DFT results

| Compound | System | Theory | Remark | Specific surface energy (mean of both faces) [J/m^2] | ΔE vs. bulk monoclinic (P21/c) [meV per cation] | Energy of the parent bulk crystal relative to the bulk monoclinic (P21/c) phase [meV per cation] | Magnitude of the vacuum potential step across the slab [eV] |
|---|---|---|---|---|---|---|---|
| antipolar Pbca ZrO₂ (011) slab in vacuum (12 cation layers) | indices defined for lattice constants 10.1, 5.3, 5.1 Å, nothing adsorbed | r2SCAN+rVV10 | not checked against measurements | 1.95 | 395.3 | 21.0 | 0.01 |